## Cu2Co2TiSnSe8 [C2/m]
DFT-LDA results
electronic density of states near the Fermi level (within about 0.4 eV): 0.548 states/eV per atom